{"formula": "1T-TaS2", "sg": "P-3m1", "case": "sheet, 4 layers", "xc": "DFT (LDA)", "cleavage energy [J/m2]": 0.31}
{"formula": "SiWN2", "sg": "P3m1", "xc": "DFT-PBE", "lattice constant a [Å]": 2.897, "lattice constant c [Å]": 5.829, "density [g/cm³]": 9.401, "mean distance to the nearest neighbour [Å]": 1.832, "shortest distance between two atoms [Å]": 1.719}
{"formula": "α-MgCl2", "sg": "R-3m", "xc": "r²SCAN+D3(BJ)", "hole mass (harmonic mean over directions) [m_e]": 1.271}
{"formula": "Mo6PtAl", "sg": "Pm-3", "case": "neutral antisite Al on the Pt sublattice (Al_Pt), 32-atom cell", "xc": "DFT-r2SCAN", "density of states within about 0.4 eV of the Fermi level [states/eV per atom]": 0.626}
{"formula": "ScGaN2", "sg": "R-3m", "case": "(10-10) slab, 5.4 Å film", "xc": "SCAN", "remark": "doubtful: it includes the strain energy of another functional's geometry", "surface energy [J/m2]": 1.61}
{"formula": "WMo3S8", "sg": "P-6m2", "case": "neutral Li in an interstitial position (Li_i), 48-atom cell, from the pure elements", "xc": "PBE+D3(BJ)", "formation energy [eV]": -0.59}
{"formula": "Ti3W3Ir2", "sg": "Pmm2", "xc": "DFT-r2SCAN", "formation energy [eV/atom]": -0.45}
{"formula": "TaMoN2", "sg": "P-3m1", "case": "O substituting for N (O_N), 1 in 18", "xc": "DFT-PBEsol", "density of states within about 0.4 eV of the Fermi level [states/eV per atom]": 0.397}
{"formula": "Nb2Si3C5", "sg": "Imm2", "case": "B substituting for C (B_C) (site 3 of 3), 20% B", "xc": "DFT (LDA)", "density of states within about 0.4 eV of the Fermi level [states/eV per atom]": 0.352}
{"formula": "InBi", "sg": "P4/nmm", "case": "(001) slab, 19.5 Å film", "xc": "DFT-PBEsol", "remark": "doubtful", "density of states within about 0.2 eV of the Fermi level [states/eV per atom]": 0.283}
{"formula": "Cs2LiGaH4F2", "sg": "C2/m", "xc": "DFT-PBEsol", "static dielectric constant": 9.1}
{"formula": "TaNbP2", "sg": "Pmm2", "case": "(110) slab, 5.9 Å film", "xc": "DFT-PBEsol", "work function [eV]": 3.96}
{"formula": "AlNbO4", "sg": "Cmmm", "case": "Mo substituting for Nb (Mo_Nb), under +2% of biaxial strain in the (001) plane ({001} on the underlying tetragonal axes), 1 in 4", "xc": "DFT-PBE", "substitution energy [eV]": 2.67}
{"formula": "Ga2Al3As5", "sg": "Cm", "case": "(11-20) surface, 8.0 Å film", "xc": "DFT-PBEsol", "electron affinity [eV]": 4.25}
{"formula": "wurtzite AlAs", "xc": "PBE0@PBE", "calculated band gap [eV]": 3.06, "experimental value": "AlAs (F-43m): band gap = 2.15 eV (300 K)"}
{"formula": "Ta3Ge4Si2", "sg": "C222", "xc": "DFT-PBEsol", "density of states within about 0.2 eV of the Fermi level [states/eV per atom]": 0.382, "shear modulus (Hill average) [GPa]": 127.8, "Young's modulus (Hill average) [GPa]": 308.9, "Poisson's ratio (Hill average)": 0.209, "longitudinal speed of sound in a polycrystal [km/s]": 5.698, "transverse speed of sound in a polycrystal [km/s]": 3.457}
{"formula": "Pb2STe", "sg": "R-3m", "xc": "DFT-HSE06", "calculated widest gap near the Fermi level [eV]": 1.011, "calculated gap between filled and empty levels [eV]": 1.011}
{"formula": "B2 LuAu", "sg": "Pm-3m", "case": "(110) slab, 9.8 Å film", "xc": "DFT-r2SCAN", "work function [eV]": 3.59}
{"formula": "NbSeTe", "sg": "P-6m2", "case": "neutral antisite Se on the Te sublattice (Se_Te), 24-atom cell", "xc": "PBE+D3(BJ)", "remark": "doubtful", "density of states within about 0.4 eV of the Fermi level [states/eV per atom]": 0.794}
{"formula": "BiRuO3", "sg": "R3c", "xc": "PET-OMat-S (machine-learned potential)", "volume [Å³/atom]": 12.4}
{"formula": "Cd4SSe3", "sg": "Cm", "case": "As substituting for Se (As_Se) (site 1 of 3), 1 in 12", "xc": "DFT-PBEsol", "lattice constant a [Å]": 15.81, "lattice constant b [Å]": 4.235, "lattice constant c [Å]": 7.344, "mean distance from the doped site to its 4 nearest neighbours [Å]": 2.585, "change in volume per atom [%]": -0.162}
{"formula": "PbBrI", "sg": "P3m1", "case": "sheet, 1 layer", "xc": "DFT-PBEsol", "remark": "doubtful", "electron affinity [eV]": 3.64}
{"formula": "HfTe2", "sg": "Fd-3m", "case": "(001) surface, 5.6 Å film", "xc": "DFT-PBEsol", "surface energy [J/m2]": 0.45}
{"formula": "TaNbMo2Se8", "case": "sheet", "xc": "DFT-r2SCAN", "formation energy [eV/atom]": -0.82}
{"formula": "Al4P2AsSb", "sg": "R3m", "case": "(11-20) slab, 4.0 Å film", "xc": "PBE+D3(BJ)", "ionization energy [eV]": 5.71}
{"formula": "CdInAlO4", "sg": "R3m", "case": "(11-20) slab, 5.0 Å film", "xc": "DFT-HSE06", "electron affinity [eV]": 4.29}
{"formula": "CuAl", "sg": "P-6m2", "case": "Pb substituting for Cu (Pb_Cu), 1 in 18", "xc": "PW91", "density of states within about 0.4 eV of the Fermi level [states/eV per atom]": 0.318}
{"formula": "fully lithiated graphite (LiC6)", "case": "(10-10) slab, 7.5 Å film", "xc": "MS2", "remark": "doubtful: it includes the strain energy of another functional's geometry", "surface energy [J/m2]": 4.09}
{"formula": "tetragonal HfO2", "xc": "DFT-PBE", "remark": "doubtful: it includes the strain energy of another functional's geometry", "formation energy [eV/atom]": -3.57, "experimental value": "HfO2 (phase not stated): formation enthalpy = -1113.5 kJ/mol (298 K)"}
{"formula": "rock-salt YN", "sg": "Fm-3m", "xc": "DFT (LDA)", "remark": "doubtful: the gap is so narrow that the bands may be crossed or inverted", "calculated band gap [eV]": 0.10, "experimental value": "band gap = 1.5 eV"}
{"formula": "LiB4Ge", "sg": "Pmmm", "case": "neutral B vacancy defect (Vac_B) (site 1 of 2), 24-atom cell", "xc": "AM05", "density of states within about 0.4 eV of the Fermi level [states/eV per atom]": 0.204}
{"formula": "Co3PtSi4", "sg": "R3", "xc": "DFT-PBE", "lattice constant a [Å]": 6.413, "lattice constant c [Å]": 7.959, "density [g/cm³]": 8.508, "mean distance to the nearest neighbour [Å]": 2.364, "mean distance from Pt to its 13 nearest neighbours [Å]": 2.638}